Simulation summary

We ran PBEsol on HSE06 geometries on the model's only Si atom bonded to two O, one Ge and one Si in the Si0.75Ge0.25 in a stack of SiO₂/Si₀.₇₅Ge₀.₂₅(001) with the substrate at its relaxed lattice constant (remark: atoms' shifts narrowly missed their lab check; one small model of the interface; the alloy is an ordered stand-in; the frozen core made Si's shifts 12% too large in test molecules) and found that its initial-state Si 2p binding-energy shift (relative to the mean line inside the Si0.75Ge0.25) is 1.19 eV.